First-principles data

Within r2SCAN+rVV10, monoclinic CsCuSnSe3 (C2/c) is found to have a mean surface energy of the equilibrium shape of 0.31 J/m², a share of the equilibrium shape on its main form of face of 37 %, a flatness of the equilibrium shape of 1.66, an elongation of the equilibrium shape of 1.01, a sphericity of the equilibrium shape of 0.87 and a formation energy of a 5 nm particle of -0.655 eV per atom.